Simulation summary

Compound & Space group & Case & Method & Remark & Result \\
\hline
CsK$_{4}$H$_{5}$(010) surface & C2/m & 8.1 Å thick film & r²SCAN & - & IP 3.46 eV \\
LaY$_{3}$As$_{4}$ & Cmmm & neutral As interstitial, 48-atom supercell, elemental reference states & HSE06 & doubtful: it includes the strain energy of another functional's geometry & defect formation energy 2.79 eV \\
YScB4 & P6/mmm & - & r²SCAN & - & DOS within ~0.4 eV of E$_{F}$ 0.287 states/eV per atom \\
MnFeCoNi & P3m1 & - & r²SCAN & doubtful & ΔE$_{f}$ 0.10 eV/atom \\
PdCu$_{6}$Zn & P$\bar{6}$m2 & Cd dopant on a Pd site, substitution level 1/6 & r²SCAN & - & lattice constant a 5.177 Å; cell length c 4.229 Å; doped-site bond distance d$_{avg}$, averaged over the 12 nearest neighbours 2.633 Å; relative change in volume per atom 0.758 % \\
MoCoNi$_{2}$Si$_{5}$(100) surface & I$\bar{4}$m2 & 3.8 Å thick film & HISS & doubtful: it includes the strain energy of another functional's geometry & γ$_{surf}$ 1.82 J/m2 \\
SrAl$_{2}$Po$_{4}$ & I422 & - & PET-MAD-S 1.6 (machine-learned potential) & - & volume per atom 36.3 Å³/atom \\
Sr$_{2}$Ru$_{3}$O$_{8}$ & C2/m & - & MACE-MPA-0 (machine-learned potential) & - & compression modulus 94 GPa \\
ScAg$_{8}$ & I4/mmm & - & PBEsol & - & DOS within ~0.2 eV of E$_{F}$ 0.445 states/eV per atom \\
MgRu$_{2}$Al$_{3}$ & P4/mmm & - & SevenNet-l3i5 (machine-learned potential) & - & elastic stiffness coefficient c$_{44}$ 43.57 GPa; VRH Poisson's ratio 0.324; polycrystalline longitudinal sound velocity 5.665 km/s; transverse sound velocity v$_{t}$ of the polycrystalline aggregate 2.890 km/s; Debye temperature from elastic constants 388.7 K \\
SnZnO$_{2}$(001) surface & P$\bar{1}$ & 13.3 Å thick film & LDA & doubtful: it includes the strain energy of another functional's geometry & γ$_{surf}$ 0.44 J/m2 \\
TlAsTe$_{2}$(11$\bar{2}$0) surface & R3m & 10.4 Å thick film & LDA & - & IP 4.88 eV \\
BaSrRhGe & R3m & - & r²SCAN & - & DOS within ~0.4 eV of E$_{F}$ 0.891 states/eV per atom \\
Pb$_{4}$SnSeTe$_{4}$(11$\bar{2}$0) surface & R$\bar{3}$m & 9.0 Å thick film & r²SCAN & - & γ$_{surf}$ 0.26 J/m2 \\
Nb$_{4}$VGa$_{3}$(101) surface & I4/mcm & 8.9 Å thick film & r²SCAN & - & γ$_{surf}$ 2.32 J/m2 \\
Pt7Ag5 & Cm & Fe substituting for Pt (site 5 of 7), 1 in 21 & HSE06 & doubtful & cell spin magnetic moment 10.02 μ_B \\
LaY$_{3}$Ga$_{4}$ & P4/mmm & - & r²SCAN & - & lattice constant a 5.125 Å; cell length c 7.226 Å \\
CdCl$_{2}$ & R$\bar{3}$m & 2D slab, layer count 1 & r2SCAN+D3(BJ) & - & IP 8.36 eV \\
Nb$_{2}$Mn$_{3}$Al & P6$_{3}$/mmc & - & MS1 & - & magnetic moment per atom 0.45 μB per atom \\
Sc$_{2}$Zr$_{2}$Se$_{3}$S$_{3}$ & Pm & - & HSE06 & - & calculated energy band gap 0.00 eV \\
Sc$_{2}$BiS(11$\bar{2}$0) surface & R$\bar{3}$m & 5.7 Å thick film & HISS & - & DOS within ~0.2 eV of E$_{F}$ 0.254 states/eV per atom \\
Rb$_{2}$ZnAsH(100) surface & P2$_{1}$/m & 13.4 Å thick film & LDA & - & calculated energy band gap 1.35 eV \\
SrMg$_{2}$Rh(001) surface & Cmcm & 12.0 Å thick film & HSE06 & - & calculated energy band gap 0.00 eV \\
Ga$_{2}$BP$_{3}$ & P3m1 & - & r2SCAN+D3(BJ)-ATM & - & calculated energy band gap 1.11 eV \\
Hf$_{3}$Rh$_{2}$PdGaAl$_{2}$ & Cm & Co dopant on a Rh site, substitution level 1/6 & PBEsol & - & energy of substitution 0.84 eV \\
Hf$_{3}$Zr$_{2}$Se$_{6}$Te$_{4}$ & P3m1 & neutral Zr-site vacancy (site 2 of 2), 45-atom supercell, elemental reference states & rVV10 & doubtful & defect formation energy 4.25 eV \\
stannite Cu$_{2}$ZnGeSe$_{4}$ & I$\bar{4}$2m & Co dopant on a Cu site, substitution level 1/8 & r²SCAN & - & lattice constant a 5.604 Å; cell length c 11.19 Å; doped-site bond distance d$_{avg}$, averaged over the 4 nearest neighbours 2.389 Å; relative change in volume per atom 0.768 % \\
Sc$_{3}$MnAl$_{3}$Si$_{2}$ & P31m & neutral Sc-site vacancy, 27-atom supercell & r2SCAN+rVV10 & not the ground state; doubtful & cell spin magnetic moment 6.811 μ_B \\
Ta5Nb4Pd & P4/mmm & neutral Pd-on-Nb antisite (8-fold site), 40-atom cell & r2SCAN+SOC & - & DOS within ~0.4 eV of E$_{F}$ 0.967 states/eV per atom \\
Ni$_{2}$Al$_{5}$ & C2/c & - & HSE03 & - & calculated energy band gap 0.00 eV \\
LaTi$_{2}$FeO$_{6}$ & R3 & neutral Fe-site vacancy, 40-atom supercell, elemental reference states & r²SCAN & - & defect formation energy -1.88 eV \\
HfZrN$_{2}$O & I4mm & neutral interstitial H, 25-atom supercell & r2SCAN+rVV10 & - & calculated maximum gap around the Fermi energy 2.318 eV; calculated E$_{LUMO}$ − E$_{HOMO}$ 0.000 eV \\